Calculated properties

With r²SCAN, we obtain for the (11-23) surface of Pr3Co13B2 (P6/mmm) a surface energy of 1.78 J/m².
Calculations on a (10-13) slab of AgBaAs (P6_3/mmc) with r²SCAN yield a surface energy of 0.71 J/m².
Calculations on the (10-11) surface of Li2ZnS2 (P3m1) with r2SCAN+rVV10 (remark: perhaps lowered by a distortion) yield a surface energy of 0.59 J/m².
Calculations on a (151) slab of Sc3Ge7 (Cmmm) with r²SCAN yield a surface energy of 0.88 J/m².
With r²SCAN, we obtain for a (111) slab of Sc2SrS4 (Pnma) a surface energy of 0.83 J/m².
Calculations on a (010) slab of AlNbHf2 (Cmcm) with r²SCAN yield a surface energy of 2.09 J/m².
With r²SCAN, we obtain for a (001) slab of orthorhombic perovskite gadolinium orthogallate a surface energy of 1.49 J/m².
With r2SCAN+rVV10, we obtain for a (10-12) slab of Sn2InTe3 (P-3m1) a surface energy of 0.36 J/m².